Calculated properties

Calculations on Pb3CdSe4 (Amm2) (at 1 GPa) with GW (G0W0 from HSE06) yield a calculated bandgap of 0.90 eV.
Calculations on CaSnTeO6 (P312) with MACE-MPA-0 (machine-learned potential) yield an average volume per atom of 14.0 Å3/atom.
With PET-OMAD-S (machine-learned potential), we obtain for Cu8Si (I4/mmm) a C44 of 77.93 GPa, a Poisson's ratio (Voigt–Reuss–Hill average) of 0.349, an isotropic aggregate V_P of 4.953 km s⁻¹, an isotropic aggregate V_S of 2.382 km s⁻¹ and a Debye characteristic temperature from elastic data of 354.0 K.
Calculations on SrAuP (P6_3/mmc) with PET-OMat-S (machine-learned potential) yield a VRH shear modulus G of 33.73 GPa, a Young's modulus (Voigt–Reuss–Hill average) of 86.22 GPa, a C11 of 137.3 GPa, a C12 of 56.18 GPa, a C13 of 36.48 GPa and a C33 of 79.29 GPa.
With r2SCAN, we obtain for silver gallium telluride (Amm2) (-2.4% strain along [010], no Poisson relaxation) an electronic density of states near the Fermi level (within about 0.4 eV) of 0.229 states/eV per atom, an E_strained − E_unstrained of 3.410 meV atom⁻¹ and an axial stress under uniaxial loading (tensile positive) of -1.482 GPa.
With r2SCAN, we obtain for MnZnS2 (P3m1) (FM ordering) an E_f of -1.01 eV atom⁻¹.
Calculations on SrAuGa6 (P4/mmm) with rSCAN yield an average volume per atom of 20.2 Å3/atom.
Calculations on InAl2As3 (Imm2) with PBEsol yield an a of 4.108 Å, a b of 12.32 Å, a c of 5.812 Å, a ρ of 4.444 g/cc, a mean nearest-neighbor separation of 2.482 Å and a minimum distance from As to its nearest neighbors of 2.453 Å.
Calculations on ordered CdSn0.5Si0.5As2 (Aem2) with r2SCAN yield an average volume per atom of 26.2 Å3/atom.
Calculations on AlB2-type manganese diboride (applied [1-100]–[0001] shear of +2.25%) with HSE06 (remark: doubtful: the result may have an error that comes from the set-up or the analysis) yield a largest local spin magnetic moment μ_spin of 3.457 μB. Measurements on unstrained MnB2 (P6/mmm) find an ordered moment of 2.6 μB (for Mn, 77 K).
With MS-B86bl, we obtain for stillwellite-type lead borophosphate a calculated minimum direct band gap of 4.807 eV.
With HSE06+D3, we obtain for epsilon-tellurium tetraiodide (under biaxial strain of +2.4% in the (001) plane, other dimensions fixed) (remark: doubtful: the step to a band edge, which was taken from another method's bands, may not hold here) a calculated bandgap of 2.61 eV.
With HSE06, we obtain for CrPt4Ni3 (I4/mmm) (uniaxial strain ∥ [001]: -3.6%) a calculated bandgap of 0.00 eV.
With mBJ, we obtain for MgMnMo2O8 (P2) (biaxially strained by -0.5% in the (010) plane) a net spin moment of 0.42 μB/atom.
With r2SCAN, we obtain for MoPt3Co2 (P-6m2) an electronic density of states near the Fermi level (within about 0.2 eV) of 0.956 states/eV per atom, a degree of spin polarisation around E_F of -37.67 % and a largest local spin magnetic moment μ_spin of 2.136 μB.
With PBEsol, we obtain for Nb5Co2 (I4/mmm) (remark: without LO-TO splitting) an ω_max(Γ) of 241 cm^-1.
Calculations on BaAu2SiSe4 (I222) with DD-r2SCANH yield a calculated bandgap of 2.03 eV.
Calculations on UAu2Si2 (I4/mmm) with LDA (remark: doubtful: it includes the strain energy of another functional's geometry) yield an E_f of -0.19 eV atom⁻¹.
With PBEsol, we obtain for TiWMoCo5 (Amm2) an electronic density of states near the Fermi level (within about 0.2 eV) of 1.047 states/eV per atom, a degree of spin polarisation around E_F of 9.24 %, a VRH shear modulus G of 78.73 GPa, a Young's modulus (Voigt–Reuss–Hill average) of 214.3 GPa, a largest local spin magnetic moment μ_spin of 0.348 μB and a Poisson's ratio (Voigt–Reuss–Hill average) of 0.361.
Calculations on YCuO3 (R-3c) (biaxially strained by +0.8% in the (0001) plane) with MS-PBEl yield a calculated bandgap of 0.00 eV.
Calculations on Sc2CoRh3Sn2 (Fmmm) (uniaxial strain ∥ [100]: -1.5%) with PET-OMat-S (machine-learned potential) yield an E_strained − E_unstrained of 1.173 meV atom⁻¹ and an axial stress under uniaxial loading (tensile positive) of -1.463 GPa.
Calculations on WTa2Al8 (C2/m) (uniaxial strain ∥ [001]: -3%) with r2SCAN yield an a of 9.311 Å, a b of 3.835 Å, a c of 9.629 Å, a ρ of 7.509 g/cc, a mean nearest-neighbor separation of 2.666 Å and a minimum distance from Al to its nearest neighbors of 2.651 Å.
Calculations on Sr2TiIrO6 (C2/m) (with the lattice vectors of Sr2HfIrO6) with PBEsol yield a Debye characteristic temperature from elastic data of 464.0 K.
With LDA, we obtain for Co4Ga (I4/m) (biaxially strained by -1.2% in the (001) plane) a net spin moment of 0.92 μB/atom.